{"compound": "(110)-oriented monoclinic BaIr₄La₈ surface", "space_group": "C2/m", "system": "8.2 Å film", "method": "vdW-DF2", "density of states within about 0.2 eV of the Fermi level [states/eV per atom]": 0.893}
{"compound": "orthorhombic AgCuLa₂", "space_group": "Pmn2₁", "method": "r²SCAN+SOC", "density of states within about 0.2 eV of the Fermi level [states/eV per atom]": 0.666}
{"compound": "LaNi2In", "space_group": "R-3m", "system": "(11-20) surface, 11.1 Å film", "method": "SCAN+rVV10", "density of states within about 0.2 eV of the Fermi level [states/eV per atom]": 0.696}
{"compound": "tetragonal AgAl₃Cu", "space_group": "I4mm", "method": "rev-vdW-DF2", "density of states within about 0.2 eV of the Fermi level [states/eV per atom]": 0.334}
{"compound": "CGa₂Ta₄", "system": "(100)-oriented slab, about 7 Å thick (on the ordered crystal's own axes), with Nb for the outermost Ta", "method": "r2SCAN", "density of states within about 0.2 eV of the Fermi level [states/eV per atom]": 0.631}
{"compound": "(101)-oriented tetragonal AgAu₄Mn surface", "space_group": "P4/mmm", "system": "12.5 Å film", "method": "WC", "remark": "not the ground state", "density of states within about 0.2 eV of the Fermi level [states/eV per atom]": 0.375, "largest spin moment on one atom [μB]": 4.065}
{"compound": "CoNi3Cu2", "space_group": "Pmn21", "system": "(100) surface, 3.7 Å film", "method": "HSE06", "density of states within about 0.2 eV of the Fermi level [states/eV per atom]": 0.201, "largest spin moment on one atom [μB]": 2.217}
{"compound": "(100)-oriented tetragonal Si₂V₂W surface", "space_group": "P4/mbm", "system": "9.7 Å film", "method": "LDA", "density of states within about 0.2 eV of the Fermi level [states/eV per atom]": 0.770}